DFT results

With PBEsol-1/2 on As 4p and Se 4p, we obtain for ZnInAsSe (R3m) (shells: As 4p Se 4p) an E_g,dir − E_g (PBEsol-1/2 on As 4p and Se 4p) of 0.00 eV.